DFT results

| crystal | system | method | ionization potential [eV] |
|---|---|---|---|
| O2Si | thin (001)-oriented layer, ~9 Å thick, outermost O replaced by S | MS2 | 7.3 |